DFT-PBEsol run on Mg2HfGeO6 [No. 146], R3 chemical order, 23% hetero-pairs finished: energy relative to the R3 ordering with 46% unlike pairs = 61.94 meV per atom
vdW-DF-cx run on ordered Sn0.5Si1.5O3 [No. 148] (remark: doubtful: it includes the strain energy of another functional's geometry) finished: energy relative to the R3 ordering with 46% unlike pairs = 24.97 meV per atom